First-principles data

At the r2SCAN+rVV10 level, H3SiNMe2 on the clean TiC(100) surface (0.82 intact molecules per nm²) (remark: at best metastable, as a reacted form is lower in r2SCAN+rVV10) shows a shortest bond length between an N atom of the adsorbate and an Ti atom of the surface of 2.44 Å, a shortest bond length between an H atom of the adsorbate and an Ti atom of the surface of 1.96 Å, a shortest bond length between an Si atom of the adsorbate and an C atom of the surface of 1.85 Å, a largest change in silicon-hydrogen bond length on adsorption of 0.164 Å, a largest change in silicon-nitrogen bond length on adsorption of 0.083 Å and a largest change in carbon-nitrogen bond length on adsorption of 0.021 Å. At the r2SCAN level, an O atom (bonded to 2 Ga and 1 Zn; 2.73 Å from the defect) at interstitial H (charge +1; as a hydroxyl; nearest metals Zn at 2.4 Å, Ga at 2.4 Å, Zn at 2.4 Å, Ga at 2.6 Å and Zn at 3.0 Å) in a-GaZnO (Ga:Zn = 1:1) (remark: such values missed their lab check; a learned potential made the glass; the sign means little, as η is near 1) shows a NQCC C_Q for ¹⁷O of 4.90 MHz and an electric field gradient asymmetry parameter of 0.98. According to r2SCAN on HSE06 geometries, Zr on C's site in C (space group Fd-3m) (charge -1, spin 1/2, about D2d symmetry, nucleus: C with 4 C at 1.48 to 1.57 Å, 2.61 Å from the atom with the most spin, mean of 8 alike) (remark: in a test radical the isotropic part was over 25% off the all-electron value) has an A_iso(¹³C) of 57.3 MHz and an axial component b of the carbon-13 hyperfine tensor (A∥ = a + 2b) of 0.85 MHz. According to harmonic transition-state theory on rev-vdW-DF2, the reaction Si3H8* → SiH3SiHSiH3* + H* on Si-terminated IrSi(011) (axes b < a < c) precovered with 2.5 CH2CHCH2 per nm² (simulation cell of 1.57 nm² in the surface plane) (remark: this method missed its lab check on clean surfaces' barriers; the layer rearranges into a higher form than its reference, and a lower one may exist) has a common logarithm of the reaction probability per surface collision from the gas phase at 300 °C, layer blocking not included of -8.3.